When He bound to the W vacancy in WC (tungsten carbide) (space group P-6m2) (helium with 6 C and 8 W in its coordination shell) is calculated with r2SCAN+rVV10 on rescaled r2SCAN geometries (remark: not checked against measurements), the binding energy of interstitial helium to the vacancy excluding ZPE (positive for attraction) is 3.91 eV and the vacancy trap binding energy for the helium interstitial (attraction positive, r2SCAN ZPVE included) is 3.94 eV.
We ran PBEsol on rescaled r2SCAN geometries on the He–vacancy complex in Pd (palladium) (space group Fm-3m) (He coordinated by 12 Pd) (remark: not checked against measurements; run without spin, though r2SCAN would give the crystal moments) and found that its binding energy of interstitial helium to the vacancy excluding ZPE (positive for attraction) is 2.71 eV and its vacancy trap binding energy for the helium interstitial (attraction positive, r2SCAN ZPVE included) is 2.73 eV.
When He bound to the Ru vacancy in RuO2 (ruthenium oxide) (space group P4_2/mnm) (He coordinated by 6 O) is calculated with DFT-r2SCAN (remark: not checked against measurements; run without spin, though r2SCAN would give the crystal moments), the binding energy of interstitial helium to the vacancy excluding ZPE (positive for attraction) is 1.53 eV and the binding energy Eb between the vacancy and the He interstitial (zero-point vibrations included, positive if binding is favourable) is 1.57 eV.